Ag6ZnGa5 [C2/m], (010) surface, 4.4 Å film by PET-OMAD-S (machine-learned potential) → surface energy 0.98 J/m2
Sc5Ru4Rh [P4/mmm], (101)-oriented surface, 9.3 Å film by HSE06 → work function 3.53 eV
Cd7S2Se3Te2 [Cm], As substituting for Te (site 2 of 2), 1 in 6 by r²SCAN (remark: doubtful) → net spin moment of the cell 0.179 μB, largest spin moment on one atom 0.027 μB
Ba3SrPBr5 [Imm2] by r²SCAN → electron effective mass 0.53 m_e